First-principles data

According to G0W0@r²SCAN, with the vacuum from r²SCAN, the (100) surface of Li2SiO3 (space group Cmc21) has a depth of the G0W0 quasiparticle conduction band edge below the vacuum level of -0.63 eV and a G0W0 ionization potential of the most stable surface of 8.35 eV.
According to G0W0@r²SCAN, with the vacuum from r²SCAN, the (410) surface plane of orthorhombic BaCdO6Se2 (space group Pnma) (remark: about 0.6 eV less on a face of like energy) has a depth of the G0W0 quasiparticle conduction band edge below the vacuum level of 2.36 eV and a G0W0 ionization potential of the most stable surface of 8.08 eV.